| Formula | Case | Functional | Remark | Core-level C 1s binding energy (from the vacuum level of the adsorbate-free surface, calibrated to one measured line) [eV] |
|---|---|---|---|---|
| clean monoclinic HfO<sub>2</sub>(-111) surface | C atom (bonded to H and 2 C; one of 2 alike) of intact adsorbed thiophene, areal coverage of 0.76 per square nanometer | PBEsol ΔSCF on r2SCAN+rVV10 geometries | its lab check passed, but had no case like this | 290.30 |
| low-cristobalite SiO<sub>2</sub> (101) facet terminated by single silanols at 4.9/nm² | C atom (in C10H15Sr; bonded to 3 C and Sr; one of 5 alike) of reacted Sr(C5Me5)2 (split into C10H15Sr (on O) and C10H16 (with H from the slab, with no bond to the surface)), areal coverage of 0.61 per square nanometer | HSE06 ΔSCF on r2SCAN+rVV10 geometries | its lab check passed, but had no case like this; other products may be lower | 288.60 |
| hydroxylated (001) surface of monoclinic ZrO<sub>2</sub> with 7.5 bridging OH groups per nm² | C atom (in C5H7O2; bonded to O and 2 C; one of 2 alike) of reacted acetylacetone (enol) (split into C5H7O2 (on Zr) and H (on O)), areal coverage of 0.93 per square nanometer | HSE06 ΔSCF on r2SCAN+rVV10 geometries | its lab check passed, but had no case like this; other products may be lower | 291.98 |